Within PBEsol, a NpB12(001) slab in Fm-3m (11.1 Å thick layer) is found to have a workfunction of 5.11 eV.

A slab cut parallel to the (110) plane of Al3Cu4W (~8 Å thick) was studied in rev-vdW-DF2, where its workfunction equals 4.59 eV.

Within r2SCAN, the (101) surface of V8Mo in I4/mmm (11.3 Å film) is found to have a workfunction of 3.88 eV.

Within optPBE-vdW, a BiIn5Ag2Ni2(11-20) slab in P3m1 (9.0 Å thick layer) is found to have a workfunction of 4.21 eV.

a Sc2SbTe(11-20) slab in R3m (8.1 Å thick layer) was studied in HSEsol, where its workfunction equals 3.75 eV.

a GaY3Se2(010) slab in Immm (14.4 Å thick layer) was studied in r²SCAN+rVV10, where its workfunction equals 3.43 eV.

Within optB88-vdW, a Zn3Ni7(100) slab in C2/m (12.4 Å thick layer) is found to have a workfunction of 4.13 eV.

an AgPd2Hf(110) slab in P4/mmm (4.8 Å thick layer) was studied in r²SCAN+SOC, where its workfunction equals 4.24 eV.